First-principles data

With r2SCAN, we obtain for Ag3(PO4)2 (P1) a Pugh's ductility index (B/G) of 3.49, a speed of sound (longitudinal) of 3.85 km s⁻¹, a speed of sound (transverse waves) of 1.75 km s⁻¹, a mean sound velocity vm of 1.98 km s⁻¹, a T_Debye of 241 K and a theoretical minimum κL of 0.69 W/m·K.